Simulation summary

| crystal | space group | system | theory | remark | result | lab value |
|---|---|---|---|---|---|---|
| Nb6WSi | Pm-3 | - | HSE06 | - | computed band gap 0.00 eV | - |
| Sc₂Cu₂Al | #127 | on the lattice of Sc2Cu2In | PBEsol | doubtful | density of states within about 0.2 eV of the Fermi level 0.750 states/eV per atom | - |
| Sc₃InAl₂N₆ | #38 | -2.4% uniaxial strain along [010] | r2SCAN | - | volume 10.6 Å³/atom | - |
| Sr4AsBr5 | C2/m | - | PET-MAD-S 1.6 (machine-learned potential) | without LO-TO splitting | highest zone-center phonon frequency 171 cm-1 | - |
| berndtite (tin(IV) sulfide) | #164 | - | HSE06 | - | computed band gap 2.31 eV | band gap = 2.3 eV (hexagonal) |
| InAl₃P₃As | #156 | - | HSE06 | - | formation energy -0.58 eV/atom | - |
| CeAg₃Sb₂ | #164 | - | r2SCAN | - | net magnetic moment 0.17 μB/atom | - |
| Au₂AsPSe₈ | #81 | - | TM | doubtful: it relaxed to a cell whose proportions differ from the given one's by over 8% | volume 24.0 Å³/atom | - |
| A15 Ta₃Sn | - | at 6 GPa | HSE06 | - | computed band gap 0.00 eV | Ta3Sn (A15, Pm-3n) at ambient pressure: band gap = 0 eV (a metal, no gap) |
| C₁₈H₁₀Cl₂O₂Se₂ | #2 | - | r2SCAN+D3(BJ)-ATM | - | volume 11.4 Å³/atom | - |
| VWRu2Ni4Si10 | C2 | - | r2SCAN | - | formation energy -0.32 eV/atom | - |
| BaCu₂O₂ | #141 | on the lattice of SrCu2O2 | r2SCAN | - | mean distance to the nearest neighbour 1.946 Å; mean distance from the Ba site to its 6 nearest neighbours 2.655 Å | - |
| α-Sr₂CrO₄ | - | spins up-up-down | r2SCAN-L | doubtful: it includes the strain energy of another functional's geometry | energy relative to the parallel start 62.76 meV per Cr atom | - |
| CuGaSeTe | #160 | - | PET-OMat-S (machine-learned potential) | without LO-TO splitting | highest zone-center phonon frequency 202 cm-1 | - |
| ZrCrAs | #62 | - | r2SCAN | - | density of states within about 0.4 eV of the Fermi level 0.392 states/eV per atom; shear modulus (Hill average) 84.45 GPa; Young's modulus (Hill average) 208.3 GPa; largest spin moment on one atom 3.064 μB; Poisson's ratio (Hill average) 0.233; longitudinal speed of sound in a polycrystal 5.820 km/s | - |
| Ag3SbTe4 | C2/m | - | r2SCAN-L | - | density of states within about 0.2 eV of the Fermi level 0.434 states/eV per atom | - |
| β-NaFeO2-type zinc germanium nitride | - | -1% uniaxial strain along [001] | PET-MAD-S 1.6 (machine-learned potential) | - | energy relative to the unstrained cell 1.256 meV/atom; uniaxial stress, positive in tension -3.473 GPa | - |
| C₄S₆ | #14 | at 3 GPa | LDA | - | computed band gap 1.10 eV | - |
| Al₄MnCu | #123 | on the lattice of Ti4MnCu | r2SCAN | doubtful: the run may have ended in a false, metastable or unconverged electronic or spin state | density of states within about 0.2 eV of the Fermi level 0.835 states/eV per atom; largest spin moment on one atom 0.000 μB | - |
| CoAg6Cu5 | Immm | on the lattice of CoPt6Cu5 | r2SCAN | - | mean distance to the nearest neighbour 2.633 Å; mean distance from the Ag site to its 12 nearest neighbours 2.676 Å | - |
| Cs₄CdSc₂Cl₁₂ | #166 | - | DD-r2SCANH | - | computed band gap 6.73 eV | - |
| NaLiRaSnSe₄ | #82 | -2.4% biaxial strain in the (001) plane, other dimensions held | r2SCAN | - | onset of strong absorption (10 per μm) 3.021 eV; reflectance at 589 nm 19.23 %; refractive index at 589 nm 2.562; extinction coefficient at 589 nm 0.000; refractive index at 193 nm 1.987; extinction coefficient at 193 nm 1.780 | - |
| MgAl₂P₂ | #194 | - | PBEsol | - | volume 19.3 Å³/atom | - |
| L10 NiFe | - | +1.5% uniaxial strain along [110] | PBEsol | - | density of states within about 0.2 eV of the Fermi level 0.647 states/eV per atom; mean Fermi velocity 4.568 10⁵ m/s; spin polarisation near the Fermi level -30.34 %; largest spin moment on one atom 2.554 μB; energy relative to the unstrained cell 1.051 meV/atom; uniaxial stress, positive in tension 2.206 GPa | unstrained Fe0.5Ni0.5 (alloy, Fm-3m): ordered moment = 2.6 μB (for Fe, neutron diffraction and magnetometry) |
| Ca₂CoPt₃ | #12 | - | r2SCAN | - | formation energy -0.82 eV/atom | - |
| FeCoPdNi | P2/m | - | SevenNet-l3i5 (machine-learned potential) | - | lowest optical phonon at the zone centre (negative if imaginary) -64.89 cm⁻¹ | - |
| NbPtSi | Imma | - | vdW-DF3-opt2 | - | density of states within about 0.2 eV of the Fermi level 0.449 states/eV per atom | - |
| HfRu3C | Pm-3m | -1.6% biaxial strain in the (110) plane | r2SCAN | - | volume 13.1 Å³/atom | - |
| CaMnCl₆ | #148 | - | LDA | - | formation energy -1.71 eV/atom | - |
| CsLaZnF₆ | #149 | - | PBEsol | - | shear modulus (Hill average) 8.75 GPa; Young's modulus (Hill average) 23.52 GPa; elastic constant C11 49.82 GPa; elastic constant C12 32.25 GPa; elastic constant C13 16.59 GPa | - |
| ordered PbSe₀.₇₅Te₀.₂₅ | #47 | - | r2SCAN | - | energy relative to the Imm2 order -2.845 meV/atom | - |
| Ir₄CuZnGa₂ | #123 | - | vdW-DF-cx | - | density of states within about 0.2 eV of the Fermi level 0.615 states/eV per atom | - |